harmonic transition-state theory on rev-vdW-DF2 predicts that the reaction Ru(C2H5)Cp(CO)2* → Ru(cyclo[CCHCHCHCH])(C2H5)(CO)2* + H* on Ru(10-15) precovered with 11.8 H per nm² (1.69 nm² cell) (remark: this method missed its lab check on clean surfaces' barriers; only an estimate, as no saddle converged; may be too fast, as any rise to the separated fragments isn't counted) has a log10 of the forward rate constant in s⁻¹ (200 °C) of 7.2, a log10 of the forward rate constant in s⁻¹ (300 °C) of 8.1, a log10 of the forward rate constant in s⁻¹ (400 °C) of 8.7 and a log10 of the reaction probability per collision from the gas (300 °C, if the layer doesn't block it) of 0.0. harmonic transition-state theory on RPBE//rev-vdW-DF2 predicts that the reaction Rh(EtCp)(CO)2* → Rh(cyclo[C(CHCH3)CHCHCHCH])(CO)2* + H* on Rh(111) precovered with 10.2 H per nm² (1.57 nm² cell) (remark: may be too fast, as any rise to the separated fragments isn't counted) has a log10 of the forward rate constant in s⁻¹ (200 °C) of 3.5, a log10 of the forward rate constant in s⁻¹ (300 °C) of 5.1, a log10 of the forward rate constant in s⁻¹ (400 °C) of 6.3 and a log10 of the reaction probability per collision from the gas (300 °C, if the layer doesn't block it) of -4.5. harmonic transition-state theory on optB88-vdW//rev-vdW-DF2 predicts that the reaction Ir(acac)(CO)2* → Ir(CO)2* + acac* on Ir(211) precovered with 2.2 Si per nm² (1.82 nm² cell, acac: acetylacetonate) (remark: the same calculation in rev-vdW-DF2 missed its lab check on clean surfaces' barriers; the saddle has no imaginary mode on a rigid slab; may be too fast, as any rise to the separated fragments isn't counted) has a log10 of the forward rate constant in s⁻¹ (200 °C) of 7.1, a log10 of the forward rate constant in s⁻¹ (300 °C) of 8.4, a log10 of the forward rate constant in s⁻¹ (400 °C) of 9.3 and a log10 of the reaction probability per collision from the gas (300 °C) of 0.0. harmonic transition-state theory on rev-vdW-DF2 gives the surface step AlH3(N(CH3)3)* → H* + AlH2(N(CH3)3)* on Al-precovered Mo(110) (14.3 Al per nm²) (1.12 nm² cell) (remark: this method missed its lab check on clean surfaces' barriers; may be too fast, as any rise to the separated fragments isn't counted) a log10 of the forward rate constant in s⁻¹ (200 °C) of 10.0, a log10 of the forward rate constant in s⁻¹ (300 °C) of 10.6, a log10 of the forward rate constant in s⁻¹ (400 °C) of 11.0 and a log10 of the reaction probability per collision from the gas (300 °C) of 0.0.